First-principles data

| compound | case | method | remark | result |
|---|---|---|---|---|
| reaction Pt(CH3)* + O* → Pt(CH2)* + OH* on the Pt(111) surface | - | harmonic transition-state theory on RPBE//rev-vdW-DF2 | - | log10 of the forward rate constant in site⁻¹ s⁻¹ at 200 °C and unit coverages -5.1; log10 of the forward rate constant in site⁻¹ s⁻¹ at 300 °C and unit coverages -2.1; log10 of the forward rate constant in site⁻¹ s⁻¹ at 400 °C and unit coverages 0.0; log10 of the reverse rate constant in s⁻¹ at 300 °C, per site at unit coverages 0.8 |
| polar orthorhombic (Pca21) ZrO2 | (001) growth plane, -2% biaxial strain | r2SCAN+rVV10 | not checked against measurements | direction-averaged clamped-strain static permittivity 23.4; out-of-plane static relative permittivity of the film, strain-clamped 25.7; ε∞ (mean) 5.07; static dielectric constant along the long a axis at fixed strain 20.1; ε22^S (static) 24.3; εc at fixed strain (static, polar axis) 25.7 |